DFT results

[vdW-DF] MgSiO3 (#12): hole effective mass (harmonic mean over directions) = 2.788 m_0
[optB88-vdW] Hf2ZrS6 (#12): hole effective mass (harmonic mean over directions) = 0.660 m_0
[rev-vdW-DF2] rhombohedral CrCl3, free-standing 2D crystal, 2 layers thick: hole effective mass (harmonic mean over directions) = 2.789 m_0, largest local magnetic moment (spin contribution) = 2.843 μ_B
[PBE] YInSi2O7 (#5): hole effective mass (harmonic mean over directions) = 2.598 m_0, mixing energy relative to In2Si2O7 and Y2Si2O7 in the C2/m structure = 5.279 meV per atom
[PBEsol] In3AlGa2Zn3O12 (#8) (remark: doubtful): hole effective mass (harmonic mean over directions) = 1.209 m_0
[rSCAN] SiS2 (#137), free-standing 2D crystal, 1L: hole effective mass (harmonic mean over directions) = 0.623 m_0
[LDA] Sn3S2Se4 (#8): hole effective mass (harmonic mean over directions) = 0.561 m_0
[PBEsol] ScInGa2Al4O12 (#1) (remark: doubtful): hole effective mass (harmonic mean over directions) = 4.275 m_0
[r2SCAN] KCuNb2O6 (#155) (remark: doubtful): hole effective mass (harmonic mean over directions) = 3.861 m_0
[PBE] NbPO5 (P4/nmm): hole effective mass (harmonic mean over directions) = 2.132 m_0
[PBEsol] Na2AgAl3O6 (#12): hole effective mass (harmonic mean over directions) = 1.064 m_0, Hill shear modulus = 70.37 GPa, E_VRH = 182.0 GPa, ω_max(Γ) of the simulation cell = 622.2 cm-1
[r2SCAN] Si3Sn2C (#150): hole effective mass (harmonic mean over directions) = 0.372 m_0, ω_max(Γ) of the simulation cell = 748.1 cm-1, mixing energy relative to SiSn and SiC in the P-6m2 structure = 127.2 meV per atom
[PBE] MgInAlO4 (#160): hole effective mass (harmonic mean over directions) = 2.563 m_0
[mBJ] AlGaO3 (#161): hole effective mass (harmonic mean over directions) = 1.671 m_0
[PBEsol] Ga2AlPAs2 (#44): hole effective mass (harmonic mean over directions) = 0.173 m_0, Hill shear modulus = 44.47 GPa, E_VRH = 111.5 GPa
[r²SCAN+D3(BJ)] Ga2SeS (#12), free-standing 2D crystal, 2 layers thick (remark: doubtful): hole effective mass (harmonic mean over directions) = 4.234 m_0
[PBE] GaAlPSb (#160): hole effective mass (harmonic mean over directions) = 0.158 m_0
[r²SCAN+rVV10] SnO (#31), free-standing 2D crystal, 2 layers thick (remark: doubtful): hole effective mass (harmonic mean over directions) = 3.497 m_0
[PBEsol+D3(BJ)] MgZnCl4 (P2/m): hole effective mass (harmonic mean over directions) = 1.396 m_0
[r²SCAN+D3(BJ)] ThSe2S (#6): hole effective mass (harmonic mean over directions) = 1.239 m_0, Hill shear modulus = 15.16 GPa, E_VRH = 39.09 GPa, mixing energy relative to ThSe3 and ThS3 in the P21/m structure = 3.421 meV per atom, VRH Poisson's ratio = 0.289
[PBEsol] Al2In3GaN6 (Cm): hole effective mass (harmonic mean over directions) = 0.402 m_0, mixing energy relative to Al5GaN6 and In5GaN6 in the P31m structure = 19.13 meV per atom
[PBEsol] Cd3HgTe4 (#215): hole effective mass (harmonic mean over directions) = 0.074 m_0, ω_max(Γ) of the simulation cell = 148.7 cm-1, mixing energy relative to CdTe and HgTe in the F-43m structure = 2.745 meV per atom
[PBEsol+U] CaMoO4 (#141) (remark: doubtful): hole effective mass (harmonic mean over directions) = 7.180 m_0
[revTPSS] Janus SnSSe, free-standing 2D crystal, 4 layers thick: hole effective mass (harmonic mean over directions) = 0.431 m_0
[LDA] Zr2SnPtS8 (#12), free-standing 2D crystal, 1L (remark: doubtful): hole effective mass (harmonic mean over directions) = 0.564 m_0
[rev-vdW-DF2] 3R-MoS2 (R3m), sheet, 3 layers: hole effective mass (harmonic mean over directions) = 0.806 m_0
[r2SCAN] K2AlInTe4 (#121): hole effective mass (harmonic mean over directions) = 0.618 m_0
[PBE+D3(BJ)] WSSe (#160), free-standing 2D crystal, 2 layers thick: hole effective mass (harmonic mean over directions) = 0.987 m_0
[mBJ] Ga6As5N (P31m): hole effective mass (harmonic mean over directions) = 0.232 m_0
[AM05] In2TaVO8 (#38) (remark: doubtful): hole effective mass (harmonic mean over directions) = 1.714 m_0
[r2SCAN] MgCdHgTe3 (#44): hole effective mass (harmonic mean over directions) = 0.223 m_0
[PBE] KLiTaNbO6 (#216) (remark: doubtful): hole effective mass (harmonic mean over directions) = 1.540 m_0